Computed values

## cubic Cu1 Ni1 in Pm3̄m, cubic
PET-OMat-S (machine-learned potential) results
heat of formation: 0.08 eV atom⁻¹